Computed values

crystal & case & theory & remark & result \\
\hline
diamond cubic Si & Ir_i center, net spin 0 μB at charge +1 and 1 μB at charge 0 & HISS & the spin is unsure; other motions may carry the capture; such barriers missed their lab check, and real ones can be far lower & Marcus capture barrier (electron capture at charge +1) 1.24 eV \\
reduced-density amorphous InGaZnO4 (ρ = 5.24 g cm⁻³) & Zn atom (bonded to 4 O; 2.70 Å from the defect) (the lower in coupling of 2 such) at interstitial H (charge +1; as a hydroxyl; nearest metals Zn at 2.7 Å, Zn at 2.7 Å, Zn at 2.7 Å, Zn at 3.5 Å and In at 3.8 Å) & HSE06 on r²SCAN geometries & such values missed their lab check; a learned potential made the glass & quadrupole coupling C_Q of ⁶⁷Zn -23.9 MHz \\
bare GaSb(110) surface & reaction Te (adatom) + Sb (top layer) → Te (top layer) + Sb (adatom) (an adatom's exchange into the top layer), 1.58 nm² cell & RPBE//r²SCAN+rVV10 & not checked against measurements; a spin crossing wasn't calculated; a structure isn't fully relaxed; its electronic state is in doubt & activation barrier (from an intermediate) 0.91 eV; reverse barrier (from an intermediate) 1.09 eV \\
Si:HfO2 in the antipolar Pbca phase, 6.25 cation% Si & clamped to the polar phase's (001) plane at -1% biaxial strain, in its own lowest orientation, one quasi-random Hf30Si2O64 cell & PBEsol & not checked against measurements & shortest edge of the pseudocubic cell 4.938 Å; middle edge of the pseudocubic cell 5.043 Å; longest edge of the pseudocubic cell 5.212 Å \\